Computed values

[r2SCAN] amorphous In-Ga-Zn oxide (In:Ga:Zn = 3:1:2), O atom (bonded to 1 In, 1 Ga and 2 Zn at 1.87 to 2.32 Å), defect-free, quenched sample 5 (remark: such values missed their lab check; a learned potential made the glass; the sign means little, as η is near 1): ¹⁷O quadrupole coupling constant (C_Q) = 2.19 MHz, quadrupole asymmetry parameter η = 0.92
[HSE06 on r²SCAN geometries] InGaZnO4 with an amorphous structure, O atom (bonded to 1 In and 2 Ga; 3.95 Å from the defect) at an O vacancy holding two H (charge 0; as two H on metals; the missing O was bonded to 1 In, 1 Ga and 1 Zn; nearest metals Ga at 1.9 Å, Zn at 2.3 Å, In at 2.5 Å, Ga at 2.8 Å and Ga at 3.1 Å) (remark: such values missed their lab check; a learned potential made the glass; includes a lasting rearrangement of the glass): ¹⁷O quadrupole coupling constant (C_Q) = 4.40 MHz
[HSE06 on r²SCAN geometries] a-InGaZnO (In:Ga:Zn = 1:3:6), O atom (bonded to 1 Ga and 2 Zn at 1.83 to 1.95 Å), non-defective cell, melt-quench realization 2 (remark: such values missed their lab check; a learned potential made the glass; the sign means little, as η is near 1): ¹⁷O quadrupole coupling constant (C_Q) = 4.15 MHz
[r2SCAN] amorphous In-Ga-Zn oxide (In:Ga:Zn = 1:3:2), O atom (bonded to 2 Ga and 2 Zn at 1.90 to 2.14 Å), defect-free, quenched sample 1 (remark: such values missed their lab check; a learned potential made the glass): ¹⁷O quadrupole coupling constant (C_Q) = -3.04 MHz, quadrupole asymmetry parameter η = 0.89
[LAK on r²SCAN geometries] amorphous In-Ga-Zn oxide (In:Ga:Zn = 3:1:1), O atom (bonded to 1 In, 1 Ga and 1 Zn; 3.15 Å from the defect) at an O vacancy holding one H (charge +1; as H on metal; the missing O was bonded to 2 In and 2 Zn; nearest metals Zn at 2.0 Å, In at 2.1 Å, In at 2.4 Å, Zn at 2.6 Å and Zn at 3.1 Å) (remark: such values missed their lab check; a learned potential made the glass): ¹⁷O quadrupole coupling constant (C_Q) = 4.14 MHz
[r2SCAN] amorphous Ga-Zn-O with Ga:Zn = 5:1, O atom (bonded to 2 Ga and 1 Zn; 3.95 Å from the defect) at interstitial H (charge +1; as a hydroxyl; nearest metals Ga at 2.5 Å, Ga at 2.5 Å, Zn at 2.5 Å, Zn at 2.5 Å and Ga at 2.6 Å) (remark: such values missed their lab check; a learned potential made the glass; includes a lasting rearrangement of the glass): ¹⁷O quadrupole coupling constant (C_Q) = 5.39 MHz, quadrupole asymmetry parameter η = 0.39
[LAK on r²SCAN geometries] In2O3 with an amorphous structure, O atom (bonded to 4 In; 2.61 Å from the defect) at an O vacancy holding two H (charge 0; as two H on metals; the missing O was bonded to 4 In; nearest metals In at 2.0 Å, In at 2.2 Å, In at 2.3 Å, In at 2.6 Å and In at 3.7 Å) (remark: such values missed their lab check; a learned potential made the glass): ¹⁷O quadrupole coupling constant (C_Q) = 1.90 MHz
[HSE06 on r²SCAN geometries] a-InGaZnO (In:Ga:Zn = 2:1:1), O atom (bonded to 3 In and 1 Ga; 3.49 Å from the defect) at an O vacancy (charge 0; the missing O was bonded to 2 In and 1 Ga; nearest metals Ga at 1.6 Å, In at 1.7 Å, In at 2.2 Å, Zn at 3.8 Å and In at 3.9 Å) (remark: such values missed their lab check; a learned potential made the glass): ¹⁷O quadrupole coupling constant (C_Q) = 2.87 MHz
[r²SCAN with semicore states] amorphous In-Ga-Zn oxide (In:Ga:Zn = 1:1:2), O atom (bonded to 2 In and 1 Ga at 1.88 to 2.19 Å), defect-free, quenched sample 2 (remark: such values missed their lab check; a learned potential made the glass): ¹⁷O quadrupole coupling constant (C_Q) = 4.54 MHz
[r2SCAN] amorphous Ga-Zn-O with Ga:Zn = 1:5, O atom (bonded to 3 Zn; 2.68 Å from the defect) at an O vacancy (charge +2; the missing O was bonded to 1 Ga and 2 Zn; nearest metals Zn at 2.3 Å, Zn at 2.6 Å, Zn at 2.7 Å, Zn at 2.7 Å and Ga at 3.1 Å) (remark: such values missed their lab check; a learned potential made the glass; includes a lasting rearrangement of the glass): ¹⁷O quadrupole coupling constant (C_Q) = 4.14 MHz, quadrupole asymmetry parameter η = 0.54
[r2SCAN] amorphous In-Ga-Zn oxide (In:Ga:Zn = 2:2:1), O atom (bonded to 2 In, 2 Ga and 1 Zn at 1.90 to 2.37 Å), defect-free, quenched sample 3 (remark: such values missed their lab check; a learned potential made the glass): ¹⁷O quadrupole coupling constant (C_Q) = -2.39 MHz, quadrupole asymmetry parameter η = 0.73
[r2SCAN] amorphous In-Ga-O with In:Ga = 1:2, O atom (bonded to 1 In and 2 Ga; 2.89 Å from the defect) at an O vacancy (charge 0; the missing O was bonded to 4 Ga; nearest metals Ga at 1.8 Å, Ga at 2.1 Å, Ga at 2.3 Å, Ga at 2.3 Å and Ga at 3.2 Å) (remark: such values missed their lab check; a learned potential made the glass): ¹⁷O quadrupole coupling constant (C_Q) = 6.09 MHz, quadrupole asymmetry parameter η = 0.08
[HSE06 on r²SCAN geometries] a-InGaZnO (In:Ga:Zn = 10:1:1), O atom (bonded to 3 In; 3.74 Å from the defect) at an O vacancy (charge +2; the missing O was bonded to 3 In; nearest metals In at 1.9 Å, In at 2.2 Å, In at 2.6 Å, In at 3.5 Å and In at 3.7 Å) (remark: such values missed their lab check; a learned potential made the glass; the structure isn't a minimum in HSE06; includes a lasting rearrangement of the glass): ¹⁷O quadrupole coupling constant (C_Q) = 4.04 MHz
[HSE06 on r²SCAN geometries] amorphous In-Ga-Zn oxide (In:Ga:Zn = 5:1:6), O atom (bonded to 2 In, 1 Ga and 1 Zn; 2.89 Å from the defect) at an O vacancy holding two H (charge +2; as one H on metal and a hydroxyl; the missing O was bonded to 1 In, 1 Ga and 1 Zn; nearest metals Zn at 1.7 Å, Ga at 2.0 Å, In at 2.8 Å, Zn at 3.3 Å and Zn at 3.3 Å) (remark: such values missed their lab check; a learned potential made the glass): ¹⁷O quadrupole coupling constant (C_Q) = 3.31 MHz
[r2SCAN] a-InGaZnO (In:Ga:Zn = 4:1:1), O atom (bonded to 3 In and 1 Zn; 2.81 Å from the defect) at an O vacancy holding one H (charge -1; as H on metal; the missing O was bonded to 3 In and 1 Zn; nearest metals Zn at 1.6 Å, In at 2.1 Å, In at 2.2 Å, In at 3.6 Å and In at 3.7 Å) (remark: such values missed their lab check; a learned potential made the glass; it may ionize in a larger cell; metals trap two of the electrons, and in HSE06 such forms are almost never as stable as charge +1; includes a lasting rearrangement of the glass): ¹⁷O quadrupole coupling constant (C_Q) = 4.44 MHz, quadrupole asymmetry parameter η = 0.19
[LAK on r²SCAN geometries] amorphous In-Ga oxide (In:Ga = 1:1), O atom (bonded to 4 In at 2.09 to 2.27 Å), defect-free, quenched sample 4 (remark: such values missed their lab check; a learned potential made the glass): ¹⁷O quadrupole coupling constant (C_Q) = -2.06 MHz
[LAK on r²SCAN geometries] a-InGaZnO (In:Ga:Zn = 5:1:3), O atom (bonded to 1 In, 1 Ga and 1 Zn; 3.03 Å from the defect) at interstitial H (charge -1; as H on metal; nearest metals In at 1.8 Å, In at 2.3 Å, In at 2.4 Å, Zn at 2.7 Å and In at 3.4 Å) (remark: such values missed their lab check; a learned potential made the glass; usually not the lowest form at this charge; includes a lasting rearrangement of the glass): ¹⁷O quadrupole coupling constant (C_Q) = 4.28 MHz
[LAK on r²SCAN geometries] amorphous In-Zn-O with In:Zn = 1:1, O atom (bonded to 2 In and 1 Zn; 3.73 Å from the defect) at an O vacancy holding one H (charge +1; as H on metal; the missing O was bonded to 4 In; nearest metals In at 2.1 Å, In at 2.2 Å, In at 2.2 Å, In at 2.4 Å and Zn at 3.5 Å) (remark: such values missed their lab check; a learned potential made the glass): ¹⁷O quadrupole coupling constant (C_Q) = -3.26 MHz
[r2SCAN] a-InGaZnO (In:Ga:Zn = 2:1:2), O atom (bonded to 2 In and 1 Ga at 1.82 to 2.11 Å), non-defective cell, melt-quench realization 4 (remark: such values missed their lab check; a learned potential made the glass): ¹⁷O quadrupole coupling constant (C_Q) = 4.81 MHz, quadrupole asymmetry parameter η = 0.22
[r2SCAN] amorphous In-Ga-Zn oxide (In:Ga:Zn = 1:2:1), O atom (bonded to 1 In, 1 Ga and 2 Zn; 3.42 Å from the defect) at an O vacancy holding one H (charge -1; as H on metal; the missing O was bonded to 1 In, 2 Ga and 1 Zn; nearest metals Ga at 1.8 Å, In at 2.0 Å, In at 2.2 Å, Zn at 2.5 Å and In at 3.2 Å) (remark: such values missed their lab check; a learned potential made the glass; the structure isn't a minimum in HSE06; metals trap two of the electrons, and in HSE06 such forms are almost never as stable as charge +1): ¹⁷O quadrupole coupling constant (C_Q) = 1.32 MHz, quadrupole asymmetry parameter η = 0.61
[r2SCAN] amorphous In-Zn-O with In:Zn = 5:1, O atom (bonded to 3 In at 2.05 to 2.14 Å), non-defective cell, melt-quench realization 2 (remark: such values missed their lab check; a learned potential made the glass): ¹⁷O quadrupole coupling constant (C_Q) = 5.13 MHz, quadrupole asymmetry parameter η = 0.26
[r2SCAN] amorphous In-Zn-O with In:Zn = 1:5, O atom (neighbours Zn at 1.96 Å (which has 4 O), Zn at 1.98 Å (4 O), Zn at 2.13 Å (4 O), In at 2.17 Å (5 O); 2.84 Å from the defect) at an O vacancy (charge 0; the missing O was bonded to 4 Zn; nearest metals Zn at 1.7 Å, Zn at 1.9 Å, Zn at 2.1 Å, Zn at 2.8 Å and Zn at 2.9 Å) (remark: such values missed their lab check; a learned potential made the glass; it may ionize in a larger cell; the sign means little, as η is near 1): ¹⁷O quadrupole coupling constant (C_Q) = -4.25 MHz, quadrupole asymmetry parameter η = 0.97
[LAK on r²SCAN geometries] a-InGaZnO (In:Ga:Zn = 2:1:3), O atom (bonded to 1 In and 2 Ga; 3.65 Å from the defect) at an O vacancy holding two H (charge +2; as one H on metal and a hydroxyl; the missing O was bonded to 1 In and 2 Zn; nearest metals Zn at 1.9 Å, In at 2.2 Å, Zn at 2.4 Å, In at 3.1 Å and Zn at 3.6 Å) (remark: such values missed their lab check; a learned potential made the glass): ¹⁷O quadrupole coupling constant (C_Q) = 4.80 MHz